## Sr₆Si₄Sb₇Se (space group P1̄), middle one of the dopant pairs
r2SCAN meta-GGA results
shortest distance between the two Se atoms: 4.759 Å